β1-InMg₃(0001) surface | r2SCAN+rVV10 | specific surface energy 0.6 J/m^2